Computed values

[r2SCAN+rVV10 with HSE06 band edges] cubic CdSe(110) with a RbLuO₂(101̄4) overlayer: valence-band edge of RbLuO₂ above that of CdSe = -0.915 eV, conduction-band edge of RbLuO₂ above that of CdSe = 2.86 eV
[r2SCAN+rVV10 with HSE06 band edges] GaAs(110) with a LaCuOS(102) overlayer: valence-band edge of LaCuOS above that of GaAs = -0.428 eV, conduction-band edge of LaCuOS above that of GaAs = 1.12 eV
[r2SCAN+rVV10 with HSE06 band edges] Si(111) with a Sc₂Si₂O₇(010) overlayer, fit 3: valence-band edge of Sc₂Si₂O₇ above that of Si = -4.20 eV, conduction-band edge of Sc₂Si₂O₇ above that of Si = 1.08 eV
[r2SCAN+rVV10 with HSE06 band edges] R-3m NaErS2(0001) on Pna21 MgGeN2(100) (remark: 4f levels left out): valence-band edge of NaErS₂ above that of MgGeN₂ = 1.54 eV, conduction-band edge of NaErS₂ above that of MgGeN₂ = 0.515 eV
[r2SCAN+rVV10 with HSE06 band edges] PbSe(110) with an Ag₃PO₄(110) overlayer: valence-band edge of Ag₃PO₄ above that of PbSe = -1.42 eV, conduction-band edge of Ag₃PO₄ above that of PbSe = 0.0343 eV
[r2SCAN+rVV10 with HSE06 band edges] I-42d ZnGeAs2(100) on I4/mmm Sr2TiO4(001): valence-band edge of ZnGeAs₂ above that of Sr₂TiO₄ = 3.07 eV, conduction-band edge of ZnGeAs₂ above that of Sr₂TiO₄ = 0.553 eV
[r2SCAN+rVV10 with HSE06 band edges] InGaSb₂(100) [zincblende (110)] with a B₄C(010) overlayer: valence-band edge of B₄C above that of InGaSb₂ = -1.80 eV, conduction-band edge of B₄C above that of InGaSb₂ = 1.87 eV
[r2SCAN+rVV10 with HSE06 band edges] GaS(0001) with a CuGaS₂(101) overlayer: valence-band edge of CuGaS₂ above that of GaS = 0.893 eV, conduction-band edge of CuGaS₂ above that of GaS = 0.799 eV
[r2SCAN+rVV10 with HSE06 band edges] MgAl₂O₄(110) with a LiZnP(110) overlayer: valence-band edge of LiZnP above that of MgAl₂O₄ = 3.88 eV, conduction-band edge of LiZnP above that of MgAl₂O₄ = -1.54 eV
[r2SCAN+rVV10 with HSE06 band edges] CuInSe₂(110) with a Bi₂S₃(100) overlayer: valence-band edge of Bi₂S₃ above that of CuInSe₂ = -1.30 eV, conduction-band edge of Bi₂S₃ above that of CuInSe₂ = -0.415 eV
[r2SCAN+rVV10 with HSE06 band edges] Ca₂Sn(100) with a Si₂N₂O(110) overlayer: valence-band edge of Si₂N₂O above that of Ca₂Sn = -3.95 eV, conduction-band edge of Si₂N₂O above that of Ca₂Sn = 2.32 eV
[r2SCAN+rVV10 with HSE06 band edges] Cu₂CdGeTe₄(110) with a MoSe₂(0001) overlayer: valence-band edge of MoSe₂ above that of Cu₂CdGeTe₄ = -0.633 eV, conduction-band edge of MoSe₂ above that of Cu₂CdGeTe₄ = 0.243 eV